Calculated properties

Compound; Symmetry; Method; Remark; Energy of mixing from Na2GeBr4 and Na2GeCl4 in the Cmmm structure [meV/atom]
Na2GeBr2Cl2; Cmmm; DFT-HSE06; doubtful: the cell and its end members may not have kept one structure; -8.634